Simulation summary

Crystal	Symmetry	System	Functional	Remark	Result	observed
cubic Zr4Zn2O	Fd-3m	-	r²SCAN	-	Wulff-averaged surface energy 1.83 J/m2; Wulff shape flatness 1; elongation of the equilibrium crystal habit 1; Wadell sphericity of the Wulff polyhedron 0.98; E_f of a 5 nm nanoparticle -0.814 eV atom⁻¹	-
kesterite-type Ag2ZnGeS4	-	-	HSE06	-	calculated smallest direct band-gap energy Eg,dir 2.15 eV; calculated band-gap energy (incl. SOC) 2.14 eV	Ag2ZnGeS4 (tetragonal, I-42m): band gap 2.5 eV
CdZn4O5	Cmc21	-	r²SCAN	-	bulk elastic modulus 139 GPa	-
BaPt3Ag2	P6/mmm	face: (0 0 1)	r²SCAN	-	Wulff-averaged surface energy 1.18 J/m2; percentage area of the main crystallographic form in the equilibrium habit 29 %; Wulff shape flatness 1; elongation of the equilibrium crystal habit 1.07; Wadell sphericity of the Wulff polyhedron 0.97; E_f of a 5 nm nanoparticle -0.283 eV atom⁻¹	-
K3Se5	P1	-	HSE06	-	calculated smallest direct band-gap energy Eg,dir 1.68 eV; calculated band-gap energy (incl. SOC) 1.61 eV	-
Ta3Sb	Pm-3n	(211) surface	r2SCAN+rVV10	-	workfunction 3.9 eV	-
orthorhombic Pd2S	Pnma	-	r²SCAN	-	calculated band-gap energy 0.0 eV	-
triclinic LiCu15Al16Se24S8	P1	-	B3LYP	-	heat of formation -1.0 eV atom⁻¹	-
Ni5Pt	Cmmm	-	r²SCAN	-	bulk elastic modulus 220 GPa	-
orthorhombic BiSbSe3	-	-	G0W0 with the Wannier-Mott model (from r2SCAN)	with the binding by the Wannier-Mott model	lowest direct excitonic transition energy from G₀W₀ and the Bethe–Salpeter equation 1.48 eV	-
hexagonal Ba2RhAg	P63/mmc	-	vdW-DF-cx	-	magnetic moment per atom 0.0 μ_B/atom	-
eta-Hf3N2	R-3m	dilute limit of Co doping	PBEsol	-	cobalt heat of solution 1.42 eV; Co solution enthalpy at saturation 2.36 eV; volume change per Co solute atom 9.6 Å³	-
tetragonal LaFeB	P4/nmm	-	r²SCAN	-	shear elastic modulus 22 GPa; Young's modulus of elasticity 59 GPa	-
tetragonal Cd2AsBr	I-42d	-	HSE06	-	calculated smallest direct band-gap energy Eg,dir 1.45 eV; calculated band-gap energy (incl. SOC) 1.35 eV	-
tetragonal SrCa15Ge16N32	I-4	(112) surface plane	r²SCAN	may be polar	surface energy σ 1.8 J/m2	-
KSnAs	P63mc	-	r²SCAN	-	heat of formation -0.5 eV atom⁻¹	-
orthorhombic SrSi	Immm	-	r2SCAN+rVV10	-	crystallographic density Dx 3.47 g/cm³; signed distance to the hull of all other phases (positive above) 48 meV/atom; cohesive energy 3.90 eV atom⁻¹; density of states at the Fermi energy 0.27 per eV per atom	SrSi (CrB type (CaSi isotype), Cmcm): density 3.47 g/cm³ (single crystal, X-ray density)
PbMg24Zn4Ni3O32	I4/mmm	-	r2SCAN+U	the magnetic order is undecided	maximum local magnetic moment 1.65 μ_B; spontaneous magnetization 0.04 T; E(lowest non-FM order) − E(FM) -61 meV per magnetic atom	-
rhombohedral TaBSe	R-3m	-	r2SCAN+rVV10	-	volume per atom 15 Å³/atom	-
SrBiSbO6	P312	-	r²SCAN	-	volume per atom 15 Å³/atom	-
orthorhombic SrZrO3	Pnma	(001) surface plane	r²SCAN	-	energy change upon CO adsorption on a metal or metalloid ion -0.43 eV	-
Cs5AsS4Cl2	Amm2	(011) surface	r²SCAN	-	surface energy σ 0.1 J/m2	-
orthorhombic SiP2	Pbam	-	r2SCAN+rVV10	-	magnetic moment per atom 0.0 μ_B/atom	-
rhombohedral ordered Hf0.5Zr0.5N	R-3m	-	r²SCAN	-	magnetic moment per atom 0.0 μ_B/atom	-